DFT results

Calculations on (Sc, Mo) co-doped rutile TiO2 with 2 Sc and 1 Mo on Ti sites in 8 formula units (lowest arrangement found, stress-free, space group Imm2, the ideal rutile cell's axes a ≤ b) with DFT-LDA (remark: not checked against measurements; the cell is polar, so this may be a frozen ferroelectric's response; undoped rutile TiO2 comes out much too soft; includes local shifts around the defects) yield an ionic polarization P_ion (nominal charges) of 14.6 μC cm⁻².
Calculations on SrTiO3 perovskite ((110) film at -0.5% biaxial strain, space group C2/m, pseudocubic axes a ≤ b) with DFT-LDA (remark: not checked against measurements; functionals disagree on whether it's polar; omits the quantum motion that keeps real SrTiO3 non-polar) yield an ionic polarization P_ion (nominal charges) of 0.0 μC cm⁻².
Calculations on Ca/Ta co-substituted anatase TiO2 with 1 Ca and 2 Ta on the Ti sublattice per 16 f.u. (lowest arrangement found, stress-free, space group P1, the ideal anatase cell's axes a ≤ b) with r2SCAN+rVV10 (remark: not checked against measurements; the cell is polar, so this may be a frozen ferroelectric's response; includes local shifts around the defects) yield an ionic polarization P_ion (nominal charges) of 1.6 μC cm⁻².
Calculations on rutile TiO2 with 2 Al for Ti and 1 O vacancy in 16 formula units (lowest arrangement found, (110) film clamped to the lattice of IrO2, space group Cm, the ideal rutile cell's axes a ≤ b) with r2SCAN+rVV10 (remark: not checked against measurements; the rutile cell can't hold a distortion that may lower it; for one orientation of the dopants; the cell is polar, so this may be a frozen ferroelectric's response; undoped rutile TiO2 comes out much too soft; includes local shifts around the defects) yield an ionic polarization P_ion (nominal charges) of 27.7 μC cm⁻².
With r2SCAN+rVV10, we obtain for TiO2:Ce (rutile, 1 Ce_Ti in 8 f.u.) (stress-free, space group Cm, the ideal rutile cell's axes a ≤ b) (remark: not checked against measurements; functionals disagree on how polar it is; the cell is polar, so this may be a frozen ferroelectric's response; its symmetry isn't settled; undoped rutile TiO2 comes out much too soft; includes local shifts around the defects) an ionic polarization P_ion (nominal charges) of 6.7 μC cm⁻².
Calculations on perovskite-phase SrTiO3 with Zr occupying 1 of the Ti sites in 4 formula units ((001) film at +1% biaxial strain, space group P1, pseudocubic axes a ≤ b) with r2SCAN+rVV10 (remark: not checked against measurements; for one orientation of the dopants; the cell is polar, so this may be a frozen ferroelectric's response; omits the quantum motion that keeps real SrTiO3 non-polar; includes local shifts around the defects) yield an ionic polarization P_ion (nominal charges) of 17.8 μC cm⁻².
With DFT (PBEsol), we obtain for Ti-site co-substituted SrTiO3 perovskite (1 Al + 1 Ta, 8-f.u. cell) (lowest arrangement found, stress-free, space group Pm, pseudocubic axes a ≤ b ≤ c) (remark: not checked against measurements; the cell is polar, so this may be a frozen ferroelectric's response; omits the quantum motion that keeps real SrTiO3 non-polar; includes local shifts around the defects) an ionic polarization P_ion (nominal charges) of 5.9 μC cm⁻².
Calculations on rutile TiO2 with 2 Ti replaced by V and 2 O by N in a supercell of 8 formula units (lowest arrangement found, stress-free, space group P1, the ideal rutile cell's axes a ≤ b) with r2SCAN+rVV10 (remark: not checked against measurements; the cell is polar, so this may be a frozen ferroelectric's response; undoped rutile TiO2 comes out much too soft; includes local shifts around the defects) yield an ionic polarization P_ion (nominal charges) of 36.0 μC cm⁻².
Calculations on a coherent, periodic (110) multilayer of perovskite-phase SrTiO3 and BaTiO3 (3 and 1 cation planes in turn, stress-free, space group Pm, pseudocubic axes a ≤ b) with DFT-LDA (remark: not checked against measurements; functionals disagree on how polar it is; the cell is polar, so this may be a frozen ferroelectric's response; omits the quantum motion that keeps real SrTiO3 non-polar) yield an ionic polarization P_ion (nominal charges) of 7.3 μC cm⁻².
With DFT-LDA, we obtain for a coherent, periodic (110) multilayer of perovskite-phase SrTiO3 and CaHfO3 (1 and 1 cation planes in turn, stress-free, space group Ccc2, pseudocubic axes a ≤ b) (remark: not checked against measurements; the cell is polar, so this may be a frozen ferroelectric's response; omits the quantum motion that keeps real SrTiO3 non-polar) an ionic polarization P_ion (nominal charges) of 25.9 μC cm⁻².
With DFT (PBEsol), we obtain for perovskite-phase CaTiO3 with Hf occupying 5 of the Ti sites in 8 formula units (one quasi-random cell, stress-free, space group P1, pseudocubic axes a ≤ b ≤ c) (remark: not checked against measurements; the cell is polar, so this may be a frozen ferroelectric's response; includes local shifts around the defects) an ionic polarization P_ion (nominal charges) of 6.2 μC cm⁻².
Calculations on perovskite-phase BaTiO3 with Ca occupying 4 of the Ba sites in 8 formula units (one quasi-random cell, stress-free, space group Pmm2, pseudocubic axes a ≤ b ≤ c) with r2SCAN+rVV10 (remark: not checked against measurements; the perovskite cell's tilts and polarity may come from its cation order; the cell is polar, so this may be a frozen ferroelectric's response; includes local shifts around the defects) yield an ionic polarization P_ion (nominal charges) of 37.1 μC cm⁻².
Calculations on rutile TiO2 with 1 Gd for Ti and 1 Ta for Ti in 8 formula units (lowest arrangement found, stress-free, space group P1, the ideal rutile cell's axes a ≤ b) with DFT-LDA (remark: not checked against measurements; the cell is polar, so this may be a frozen ferroelectric's response; undoped rutile TiO2 comes out much too soft; includes local shifts around the defects) yield an ionic polarization P_ion (nominal charges) of 5.0 μC cm⁻².
Calculations on (Zn, Ta) co-doped rutile TiO2 with 1 Zn and 2 Ta on Ti sites in 8 formula units (lowest arrangement found, stress-free, space group Immm, the ideal rutile cell's axes a ≤ b) with DFT-LDA (remark: not checked against measurements; functionals disagree on whether it's polar; undoped rutile TiO2 comes out much too soft; includes local shifts around the defects) yield an ionic polarization P_ion (nominal charges) of 0.0 μC cm⁻².
Calculations on SrTiO3 perovskite ((110) film clamped to the lattice of SrMoO3, space group Cc, pseudocubic axes a ≤ b) with DFT-LDA (remark: not checked against measurements; the cell is polar, so this may be a frozen ferroelectric's response; omits the quantum motion that keeps real SrTiO3 non-polar) yield an ionic polarization P_ion (nominal charges) of 15.2 μC cm⁻².
With r2SCAN+rVV10, we obtain for TiO2 with a rutile-type crystal structure ((100) film strained 50% of the way to the lattice of MoO2, space group Pnnm, the ideal rutile cell's axes) (remark: not checked against measurements; undoped rutile TiO2 comes out much too soft) an ionic polarization P_ion (nominal charges) of 0.0 μC cm⁻².
Calculations on rutile TiO2 with 1 Ga for Ti and 1 interstitial H in 8 formula units (lowest arrangement found, stress-free, space group P1, the ideal rutile cell's axes a ≤ b) with DFT (PBEsol) (remark: not checked against measurements; the cell is polar, so this may be a frozen ferroelectric's response; undoped rutile TiO2 comes out much too soft; includes local shifts around the defects) yield an ionic polarization P_ion (nominal charges) of 12.4 μC cm⁻².
Calculations on perovskite-phase SrTiO3 with Ba occupying 1 of the Sr sites in 4 formula units ((001) film at +2% biaxial strain, space group Pm, pseudocubic axes a ≤ b) with DFT (PBEsol) (remark: not checked against measurements; functionals give different space groups; for one orientation of the dopants; the cell is polar, so this may be a frozen ferroelectric's response; omits the quantum motion that keeps real SrTiO3 non-polar; includes local shifts around the defects) yield an ionic polarization P_ion (nominal charges) of 27.5 μC cm⁻².
With DFT-LDA, we obtain for perovskite BaTiO3 with 3 Zr for Ti in 8 formula units (one quasi-random cell, stress-free, space group Cm, pseudocubic axes a ≤ b ≤ c) (remark: not checked against measurements; the cell is polar, so this may be a frozen ferroelectric's response; includes local shifts around the defects) an ionic polarization P_ion (nominal charges) of 16.7 μC cm⁻².
Calculations on rutile-structured TiO2 with 2 aluminum substituted for titanium and 1 missing oxygen atom per 16 formula units (lowest arrangement found, (101) film at 0% biaxial strain, space group Fmm2, the ideal rutile cell's axes) with r2SCAN+rVV10 (remark: not checked against measurements; functionals give different space groups; for one orientation of the dopants; the cell is polar, so this may be a frozen ferroelectric's response; undoped rutile TiO2 comes out much too soft; includes local shifts around the defects) yield an ionic polarization P_ion (nominal charges) of 7.6 μC cm⁻².
With DFT-LDA, we obtain for perovskite SrTiO3 with 1 N for O and 1 F for O in 4 formula units (lowest arrangement found, stress-free, space group Pm, pseudocubic axes a ≤ b ≤ c) (remark: not checked against measurements; functionals give different space groups; the cell is polar, so this may be a frozen ferroelectric's response; omits the quantum motion that keeps real SrTiO3 non-polar; includes local shifts around the defects) an ionic polarization P_ion (nominal charges) of 5.4 μC cm⁻².
With DFT-LDA, we obtain for rutile-structured TiO2 with 2 yttrium substituted for titanium and 1 missing oxygen atom per 8 formula units (lowest arrangement found, (110) film clamped to the lattice of IrO2, space group P1, the ideal rutile cell's axes a ≤ b) (remark: not checked against measurements; the rutile cell is partly reconstructed; functionals disagree on how polar it is; for one orientation of the dopants; the cell is polar, so this may be a frozen ferroelectric's response; undoped rutile TiO2 comes out much too soft; includes local shifts around the defects) an ionic polarization P_ion (nominal charges) of 13.4 μC cm⁻².
With DFT (PBEsol), we obtain for rutile TiO2 ((100) film clamped to the lattice of SnO2, space group Pnn2, the ideal rutile cell's axes) (remark: not checked against measurements; the cell is polar, so this may be a frozen ferroelectric's response; undoped rutile TiO2 comes out much too soft) an ionic polarization P_ion (nominal charges) of 60.3 μC cm⁻².
Calculations on rutile TiO2 with 1 Bi for Ti and 1 Ta for Ti in 8 formula units (lowest arrangement found, stress-free, space group Cm, the ideal rutile cell's axes a ≤ b) with DFT-LDA (remark: not checked against measurements; the cell is polar, so this may be a frozen ferroelectric's response; undoped rutile TiO2 comes out much too soft; includes local shifts around the defects) yield an ionic polarization P_ion (nominal charges) of 17.3 μC cm⁻².